DFT results

Calculations on the gas-phase dissociative ionization e⁻ + CHFI2 → CHI2 + F⁺ + 2 e⁻ with r²SCAN-D4//ωB97X-D3(BJ) yield an Eth (thermochemical, 0 K) of 21.84 eV.
Calculations on the initial uptake of SiH2I2 after the inhibitor aniline (100 Pa; a layer with a one-molecule gap in each cell wherever it stays) on clean Cu(111) vs. methylated amorphous SiO2 as a proxy for SiOCH, with Si-CH3 and OH densities of 2.8 and 1.4 nm⁻² (at 10 Pa precursor) with transition-state theory on optB88-vdW//r²SCAN+rVV10 (no better than guessing on published processes) (remark: r2SCAN+rVV10 missed its lab check on sticking probabilities; first steps on ideal surfaces, not a film's selectivity; one patch of a glass that a learned potential made; the slab may have a lower form; this approach missed its lab check on selectivity; uptake on SiOCH is rough) yield a log10 of the Cu(111)/SiOCH uptake rate ratio at 250 °C of 8.3, a log10 of the Cu(111)/SiOCH uptake rate ratio at 400 °C of 7.7 and a log10 of the Cu(111)/SiOCH uptake rate ratio at 550 °C of 7.3.
With DFT-PBEsol, we obtain for polar orthorhombic (Pca21) HfO2 with Ni on 3.12% of the cation sites and compensating vacancies on 1.56% of the O sites (stress-free, one quasi-random Hf31NiO63 cell) (remark: not checked against measurements) a mean electronic dielectric constant of 5.15.
With harmonic transition-state theory on rev-vdW-DF2, we obtain for SiH* → H* + Si* on Mo(111) (remark: this method missed its lab check on barriers) a log10 kf(200 °C) in s⁻¹ of 11.8, a log10 kf(300 °C) in s⁻¹ of 12.1, a log10 kf(400 °C) in s⁻¹ of 12.2 and a log10 of the reverse reaction rate per site in s⁻¹ at unit coverages and 300 °C of 8.0.